{"compound": "AgSn2As3", "space_group": "Cc", "method": "PET-MAD-S 1.6 (machine-learned potential)", "Hill-averaged shear modulus GH [GPa]": 18.13, "Young's modulus E in the Hill approximation [GPa]": 48.86, "Poisson's ratio (Voigt–Reuss–Hill average)": 0.347, "speed of sound (longitudinal, polycrystalline) [km/s]": 3.701, "S-wave velocity of the polycrystalline material [km/s]": 1.791, "Debye temperature from elastic constants [K]": 197.6}